Simulation summary

DFT (PBEsol) run on La3Rh2ZnGa2 (Cm) finished: E_form = -0.6 eV atom⁻¹
DFT (r2SCAN) run on GeSi10C5 (P3m1) finished: E_form = 0.6 eV atom⁻¹
DFT (PBEsol) run on ScAuIn5 (P4/mmm), uniaxially strained by -3% along [001] finished: N(E) within ~0.2 eV of EF = 0.451 states/eV per atom, elastic strain energy = 4.494 meV/atom, uniaxial tensile stress (negative in compression) = -2.034 GPa
PBEsol0+SOC run on C2H6Cl5SeTa (Cmc2_1) finished: computed electronic band gap = 3.9 eV
DFT (PBEsol) run on ScTi2As (Cmcm) (remark: without LO-TO splitting) finished: highest optical phonon frequency at Γ = 295 1/cm
AM05 run on MgCd2ZnSe4 (P-42m) finished: lowest zone-center optical phonon frequency (negative if imaginary) = 31.46 1/cm
DFT (r2SCAN) run on DyNi2Pb (Fm-3m) finished: net magnetic moment μ = 1.3 μ_B/atom
rev-vdW-DF2 run on In3GaSe3S (Cm) finished: mean atomic volume = 28 A^3/atom
DFT (PBEsol) run on BeCu4S5 (R3m), biaxial ε∥ = -1%, (11-20) plane finished: mean atomic volume = 16 A^3/atom
MN15-L run on Ca3RhO6 (Fm-3m) finished: N(E) within ~0.2 eV of EF = 0.728 states/eV per atom
MACE-MPA-0 (machine-learned potential) run on In3NiAl3Ge2 (P-62m) finished: bulk modulus B0 = 61 GPa
RS-DDH run on germanium disulfide (GeS2) (I-42d), +3% uniaxial deformation along [001], cell otherwise fixed finished: computed electronic band gap = 4.1 eV [lab value: unstrained GeS2 (amorphous): optical gap = 3.15 eV]